DFT results

Crystal; System; Theory; Remark; Result
borophosphosilicate glass (BPSG) with 3 B and 2 P atoms per 14 Si atoms (Si28B6P4O75 cell); reaction P-O + HBr → P-Br + H-O of one molecule with one P-O bond, at one 1.56 Å bond picked for a low transition state, with the attacked P bonded to 4 O, and the leaving O to 1 B and 1 P at an angle of 110° to the bond; r2SCAN+rVV10; "the glass is a bond-switching model; other bonds change too; the molecule is no longer intact at the start; includes a lasting rearrangement of the glass"; ΔZPE of the pre-reaction complex (vs. free molecule + bare glass) 0.05 eV
amorphous GeSe2; reaction Se-Se + H2S → Se-SH + H-Se of one molecule with one Se-Se bond, at one 2.34 Å bond picked for a low transition state, with the attacked Se bonded to 1 Se and 1 Ge, and the leaving Se to 1 Se and 1 Ge at an angle of 102° to the bond; r2SCAN+rVV10; a learned potential made the glass; "ΔZPE of the pre-reaction complex (vs. free molecule + bare glass) 0.06 eV; ΔE_ZPE for the reaction (starting from the free gas and the empty glass) 0.05 eV"
amorphous InGaZnO4; reaction Ga-O + CH3OH → Ga-OCH3 + H-O of one molecule with one Ga-O bond, at one 1.86 Å bond picked as typical, with the attacked Ga bonded to 5 O, and the leaving O to 2 Ga, 1 In and 1 Zn at angles of 91°, 100° and 158° to the bond; r2SCAN+rVV10; "a learned potential made the glass; other bonds change too; includes a lasting rearrangement of the glass"; ΔZPE of the pre-reaction complex (vs. free molecule + bare glass) 0.09 eV
H-free amorphous silicon oxycarbide with 9 at.% C (Si42C10O64 model); reaction Si-C + H2S → Si-SH + H-C of one molecule with one Si-C bond, at one 1.94 Å bond picked for a low transition state, with the attacked Si bonded to 3 O and 1 C, and the leaving C to 4 Si at angles of 106°, 110° and 114° to the bond; r2SCAN+rVV10; the glass is a bond-switching model; "ΔZPE of the pre-reaction complex (vs. free molecule + bare glass) 0.04 eV; ZPE correction to the barrier measured from the separated reactants (free gas and empty glass) 0.07 eV; ΔE_ZPE for the reaction (starting from the free gas and the empty glass) 0.18 eV"